First-principles data

At the r2SCAN+rVV10 level, tetragonal Cs2CuF6 [No. 139] shows a shear modulus of 7 GPa and a Young's modulus of 19 GPa.
At the HSE06 hybrid DFT level, hexagonal KBaSb [No. 194] shows a calculated band gap of 0.8 eV.
At the r2SCAN+rVV10 level, LuPS4 [P21/c] shows a formation energy of -1.2 eV/atom.
At the r2SCAN meta-GGA level, pyrite-type SiO2 [Pa-3] shows a formation energy of -2.5 eV/atom. Experiment gives SiO2 (alpha, P3121) a formation enthalpy of -910.94 kJ/mol (298 K).
At the r2SCAN+rVV10 level, monoclinic CsRb2TaTe5 [No. 4] shows a net magnetic moment μ of 0.0 μ_B/atom.
According to r2SCAN meta-GGA, orthorhombic CsAg2F7 [No. 26] has a formation energy of -1.6 eV/atom.
According to the learned potential PET-MAD, at its own relaxed structure and not DFT's, monoclinic RbCdScTe3 [No. 11] has a MLIP-optimized volume of 35.34 Å^3/atom, an energy of formation from structural optimisation using only a machine-learning force field of -1.171 eV/atom and an energy relative to competing phases after MLIP-only relaxation of 26 meV/atom.
According to DFT (PBE), inverse trirutile Mn2TeO6 [No. 136] has a mean atomic volume of 11 Å^3/atom.
At the HSE06 hybrid DFT level, tetragonal aluminium phosphide [No. 136] shows a formation energy of -0.7 eV/atom. Experimentally, AlP (F-43m) has a formation enthalpy of -39.3 kcal/mol (298 K).
According to RPBE, Li2Cu2Co5O10 [P-3m1] (compare: mixture) has an Eg (RPBE) of 0.00 eV.
At the DFT (PBE) level, AlTiN2 [R-3m] shows a formation energy of -1.3 eV/atom.
According to DFT (PBE), hexagonal HfFe3B2 [No. 191] has a shear modulus of 96 GPa and a Young's modulus of 254 GPa.
At the r2SCAN meta-GGA level, tetragonal SrRh2Ge2 [No. 139] shows a mean atomic volume of 19 Å^3/atom.
According to DFT (PBE), Ta5Fe3Ir2Sb5 [Imm2] has a mean atomic volume of 19 Å^3/atom.
At the DFT (PBE) level, Yb3As2 [R-3] shows a mean atomic volume of 26 Å^3/atom.
At the r2SCAN meta-GGA level, tetragonal sodium europium molybdate [No. 82] shows a theoretical density of 5.29 g/cm³, an energy relative to competing phases of -49 meV/atom and an E_coh of 5.58 eV/atom.